At the r2SCAN+rVV10 level, a loss peak (mostly the rock of CH3 bonded to N) in the infrared difference spectrum (after less before, reacting groups only, field normal to the surface, 20 cm-1 line width) of the step O-H* + O-SiMe2(NMe2)* → (O)2SiMe2* + HNMe2 (earlier: SiMe2(NMe2)2 binds at O-H and loses NMe2 as HNMe2) on OH-terminated amorphous SiO$_2$ (4.1 OH nm⁻²) (1.5 nm² surface cell) (remark: not checked against measurements; one small patch, and a learned potential made the glass; the product may have lower forms) shows a lost infrared intensity, normalised to one cell and quoted for a single line of matching height of 44 km/mol.